* trigonal La2SiBr2 (#164): HSE06+D3(BJ) theoretical smallest valence-to-conduction band gap at the same k-point 0.669 eV, hole eff. mass (directional harmonic avg.) 0.768 m₀
* YPd5Al4 (P4/mmm), -0.75% uniaxial strain along [100]: SCAN+rVV10 (remark: doubtful) electronic density of states near the Fermi level (within about 0.2 eV) 0.372 states/eV per atom
* cubic RbCdF3 (Pm-3m): HSE06 theoretical smallest valence-to-conduction band gap at the same k-point 6.782 eV, hole eff. mass (directional harmonic avg.) 0.973 m₀, median ħω of optical transitions 16.74 eV
* orthorhombic Fe3Co4Ni5 (#25), +0.5% biaxial strain in the (001) plane: EAM (force field) energy difference ΔE with respect to the unstrained lattice 0.168 meV per atom, average in-plane normal stress (+ tensile, − compressive) 0.587 GPa
* Ta2Ni7 (C2/m): PBEsol heat of formation -0.33 eV/atom
* cubic Cd3SbI3 (#221): LDA heat of formation -0.47 eV/atom
* rhombohedral Ag2TiBr6 (#148): HSE12 theoretical smallest valence-to-conduction band gap at the same k-point 2.507 eV
* tetragonal CsBaP (#129): PBEsol compression modulus 16 GPa
* cubic YAgCuPb (#216): rSCAN heat of formation -0.24 eV/atom
* tetragonal TaCdCu (#129): r2SCAN theoretical density 11.83 g cm⁻³, average nearest-neighbor distance 2.754 Å, a 2.867 Å, lattice parameter c 12.19 Å, ⟨d⟩ from the Cd site to its 12 NNs 2.939 Å
* Mg3Pd4Ga2 (P-3m1): r2SCAN+SOC electronic density of states near the Fermi level (within about 0.2 eV) 0.342 states/eV per atom
* orthorhombic LaMn2Si2N (#65), -0.5% uniaxial strain along [100]: TM electronic density of states near the Fermi level (within about 0.4 eV) 0.587 states/eV per atom, largest single-site spin moment (m_max) 2.137 μ_B